Calculated properties

With r2SCAN meta-GGA, we obtain for cubic aluminum nitride (space group F-43m) (-1.5% strain applied along the [111] axis) a lowest optical phonon at the zone centre (negative if imaginary) of 674.0 cm⁻¹, a mean lattice thermal conductivity at 300 K of 327.3 W/(m K), a lattice thermal conductivity across the c axis at 300 K of 321.8 W/(m K), a lattice thermal conductivity along the c axis at 300 K of 338.2 W/(m K) and a mean lattice thermal conductivity at 300 K with a single isotope of each element of 327.9 W/(m K). As measured, unstrained AlN (P63mc) has a thermal conductivity of 180 W/(m K) (ceramic, sintered). As measured, unstrained AlN (wurtzite, P63mc) has a thermal conductivity of 2.5 W/(cm K), or 250 W/(m K) (single crystal, 300 K).
With r2SCAN meta-GGA, we obtain for antiperovskite Co3InN (in the unit cell of Co3PdN) a net moment of 0.65 μB per atom.
Calculations on Hf4ZrCu (space group P4/mmm) with vdW-DF2 yield a volume of 21.9 Å³ per atom.
With DFT-LDA, we obtain for Zr2MgIn (space group Pmmm) a density of states within about 0.2 eV of the Fermi level of 0.770 states/eV per atom and a mean Fermi velocity of 3.550 10⁵ m/s.